Calculated properties

Zr3Mn2Pd intermetallic (P4/mmm, #123) was studied in r²SCAN, where its stiffness coefficient c11 equals 154 GPa, its stiffness coefficient c12 equals 54.6 GPa, its stiffness coefficient c13 equals 86.8 GPa, its stiffness coefficient c33 equals 104 GPa, its stiffness coefficient c44 equals 59.7 GPa and its stiffness coefficient c66 equals 37.6 GPa.

Rb2HgPdCl6 (rubidium mercury palladium chloride) (I4/mmm, #139) was studied in r2SCAN+rVV10, where its EFG tensor eigenvalue V_zz for Rb equals -0.23 ×10²¹ V/m², its (V_xx − V_yy)/V_zz at the Rb site equals 0.00, its Rb quadrupolar coupling magnitude equals 0.730 MHz and its highest Rb NQR frequency equals 0.365 MHz.

Within r²SCAN, Y4S3 (C2/m) is found to have a R at λ = 450 nm of 49 %, a R at λ = 550 nm of 63 %, a R at λ = 633 nm of 62 % and a R at λ = 650 nm of 62 %.

Within r2SCAN+rVV10, the 155Gd Mössbauer spectrum of Gd3CI3 (P21/m, #11) is found to have a mean isomer shift δ with respect to a source in SmPd3 of 0.48 mm/s.